Sn2Pb3ZnTe6 (No. 12)
functional: PET-OMAD-S (machine-learned potential)
softest optical mode frequency at q = 0 (negative if unstable): -33.33 cm^-1

RhSrKH6 (No. 216), +1% (110) biaxial strain
functional: RS-DDH
theoretical bandgap energy: 5.4 eV